Computed values

Calculations on ZrO2 (polar orthorhombic, No. 29) doped with Al on 6.25% of cation sites and H on 3.12% of anion sites (σ = 0, Zr30Al2O62H2 SQS (one configuration), homogeneous P reversal through Pbcm, O anions traversing the metal planes) with r2SCAN+rVV10 yield a mean travel of the anions relative to the cations of 0.756 Å and an effective charge of an anion over its travel of -2.03 e.
With r2SCAN+rVV10, we obtain for Sc,Mo-codoped polar orthorhombic ZrO2 (Pca2₁) with 6.25% Sc and 3.12% Mo on the cation sites (mechanically free, single SQS configuration Zr29Sc2MoO64, uniform polarization flip, spacer layers turn polar and polar layers turn into spacers) a mean travel of the anions relative to the cations of 0.566 Å and an effective charge of an anion over its travel of -1.97 e.
Calculations on Y,P-codoped polar orthorhombic HfO2 (Pca2₁) with 6.25% Y and 6.25% P on the cation sites (0 GPa, one Hf28Y2P2O64 quasirandom supercell, spatially uniform +P to −P switching, tetragonal pathway) with r2SCAN+rVV10 (remark: the tetragonal structure is distorted) yield a mean travel of the anions relative to the cations of 0.438 Å and an effective charge of an anion over its travel of -1.91 e.
Calculations on Zn-Ti co-doped wurtzite AlN with 8.33% Zn and 8.33% Ti on the cation sites (ε = -2% (biaxial), (0001) film, Al40Zn4Ti4N48 SQS supercell, collective wurtzite-to-wurtzite inversion via the layered-hexagonal geometry) with r2SCAN+rVV10 yield a mean travel of the anions relative to the cations of 1.241 Å and an effective charge of an anion over its travel of -2.93 e.
With r2SCAN+rVV10, we obtain for polar orthorhombic Hf0.25Zr0.75O2 (space group 29) with cation-site Y at 12.5% and compensating O vacancies on 3.12% of the O sublattice (0 GPa, one Zr21Hf7Y4O62 quasirandom supercell, spatially uniform +P to −P switching, tetragonal pathway) (remark: a more distorted form of the stress-free polar phase is lower) a mean travel of the anions relative to the cations of 0.430 Å and an effective charge of an anion over its travel of -2.00 e.
With r2SCAN+rVV10, we obtain for ferroelectric orthorhombic Hf0.5Zr0.5O2 (space group Pca21) with 3.12% of the anion sites occupied by N and 3.12% by F (0 GPa, one Hf16Zr16O60N2F2 quasirandom supercell, spatially uniform +P to −P switching, tetragonal pathway) a mean travel of the anions relative to the cations of 0.563 Å and an effective charge of an anion over its travel of -1.89 e.
Calculations on Al,Ta-codoped polar orthorhombic ZrO2 (Pca2₁) with 6.25% Al and 6.25% Ta on the cation sites (ε = -2% (biaxial), (001) film, Zr28Al2Ta2O64 SQS supercell, uniform P reversal along the tetragonal-mediated path) with r2SCAN+rVV10 yield a mean travel of the anions relative to the cations of 0.559 Å and an effective charge of an anion over its travel of -2.05 e.
With r2SCAN+rVV10, we obtain for polar orthorhombic (Pca21) ZrO2 with Ga on 6.25% of the cation sites and compensating vacancies on 1.56% of the O sites ((001) film at 0% biaxial strain, one quasi-random Zr30Ga2O63 cell, uniform polarization reversal with oxygen crossing the cation planes, through Pbcm) a mean travel of the anions relative to the cations of 0.763 Å and an effective charge of an anion over its travel of -2.01 e.
With r2SCAN+rVV10, we obtain for polar orthorhombic (Pca21) HfO2 with N on 3.12% of the anion sites and compensating vacancies on 1.56% of the O sites ((111) film at +2% biaxial strain, Hf32O61N2 cell, uniform polarization reversal with the polar and spacer layers swapping roles) a mean travel of the anions relative to the cations of 0.504 Å and an effective charge of an anion over its travel of -1.96 e.
With r2SCAN+rVV10, we obtain for polar orthorhombic HfO2 (space group 29) with cation-site Sc at 6.25% and compensating O vacancies on 1.56% of the O sublattice (biaxially strained (0%) (001) film, single Hf30Sc2O63 SQS, coherent polarization reversal by exchange of the polar and nonpolar spacer layers) a mean travel of the anions relative to the cations of 0.544 Å and an effective charge of an anion over its travel of -1.95 e.
Calculations on Hf0.5Zr0.5O2 (polar orthorhombic, No. 29) doped with Gd on 12.5% of cation sites and F on 6.25% of anion sites (σ = 0, Hf14Zr14Gd4O60F4 SQS (one configuration), homogeneous P reversal through Pbcm, O anions traversing the metal planes) with r2SCAN+rVV10 yield a mean travel of the anions relative to the cations of 0.732 Å and an effective charge of an anion over its travel of -1.89 e.
With r2SCAN+rVV10, we obtain for polar orthorhombic Hf0.5Zr0.5O2 (space group 29) with cation-site Zn at 3.12% and compensating O vacancies on 1.56% of the O sublattice (biaxially strained (0%) (001) film, single Zr16Hf15ZnO63 SQS, coherent polarization reversal by exchange of the polar and nonpolar spacer layers) a mean travel of the anions relative to the cations of 0.547 Å and an effective charge of an anion over its travel of -1.96 e.
Calculations on polar o-phase (Pca21) ZrO2 containing uncompensated O vacancies at a site concentration of 3.12% ((001) film, in-plane strain 0% (biaxial), Zr32O62 cell, uniform P → −P via Pbcm, O ions crossing cation planes) with r2SCAN+rVV10 yield a mean travel of the anions relative to the cations of 0.692 Å and an effective charge of an anion over its travel of -2.02 e.
Calculations on Sr,W-codoped polar orthorhombic ZrO2 (Pca2₁) with 3.12% Sr and 3.12% W on the cation sites (0 GPa, one Zr30SrWO64 quasirandom supercell, spatially uniform +P to −P switching, tetragonal pathway) with r2SCAN+rVV10 yield a mean travel of the anions relative to the cations of 0.568 Å and an effective charge of an anion over its travel of -1.97 e.
Calculations on Be-Ge co-doped wurtzite AlN with 8.33% Be and 8.33% Ge on the cation sites (0 GPa, one Al40Be4Ge4N48 quasirandom supercell, spatially uniform +P to −P switching through P6_3/mmc) with r2SCAN+rVV10 yield a mean travel of the anions relative to the cations of 1.174 Å and an effective charge of an anion over its travel of -2.98 e.
With r2SCAN+rVV10, we obtain for La,Nb-codoped polar orthorhombic HfO2 (Pca2₁) with 6.25% La and 6.25% Nb on the cation sites (ε = -2% (biaxial), (001) film, Hf28La2Nb2O64 SQS supercell, uniform P reversal along the tetragonal-mediated path) a mean travel of the anions relative to the cations of 0.586 Å and an effective charge of an anion over its travel of -2.03 e.
With r2SCAN+rVV10, we obtain for polar orthorhombic (Pca21) Hf0.5Zr0.5O2 ((011) film at -3% biaxial strain, one quasi-random Hf16Zr16O64 cell, uniform polarization reversal with the polar and spacer layers swapping roles) a mean travel of the anions relative to the cations of 0.597 Å and an effective charge of an anion over its travel of -2.00 e.
With r2SCAN+rVV10, we obtain for wurtzite ZnO doped with 8.33% Ca on the cation sites (ε = -1% (biaxial), (0001) film, Zn44Ca4O48 SQS supercell, collective wurtzite-to-wurtzite inversion via the layered-hexagonal geometry) a mean travel of the anions relative to the cations of 1.292 Å and an effective charge of an anion over its travel of -1.98 e.
With r2SCAN+rVV10, we obtain for Zn-Si co-doped wurtzite AlN with 16.7% Zn and 16.7% Si on the cation sites (ε = +3% (biaxial), (0001) film, Al32Zn8Si8N48 SQS supercell, collective wurtzite-to-wurtzite inversion via the layered-hexagonal geometry) a mean travel of the anions relative to the cations of 1.110 Å and an effective charge of an anion over its travel of -3.05 e.
Calculations on polar orthorhombic (Pca21) ZrO2 with La on 6.25% of the cation sites and Ta on 6.25% of the cation sites ((001) film at 0% biaxial strain, one quasi-random Zr28La2Ta2O64 cell, uniform polarization reversal through the tetragonal structure) with r2SCAN+rVV10 yield a mean travel of the anions relative to the cations of 0.555 Å and an effective charge of an anion over its travel of -1.97 e.